We ran HLE16 on Cs₂SnBrI₃ [Immm, #71] and found that its calculated smallest direct gap is 1.654 eV.